DFT results

Formula & Symmetry & Functional & Result \\
\hline
orthorhombic Na$_{2}$NiBr$_{4}$ & Pbam & HSE06 & calculated least direct gap 3.64 eV \\
monoclinic Y$_{2}$Mn$_{2}$Te$_{5}$ & C2/m & r²SCAN+rVV10 & calculated least direct gap 1.18 eV \\
monoclinic SrPtAs$_{2}$O$_{5}$ & C2/c & r2SCAN & calculated least direct gap 2.59 eV \\
tetragonal CrRuO₄ & #109 & HSE06 & calculated least direct gap 0.39 eV; density 5.99 g/cm³ \\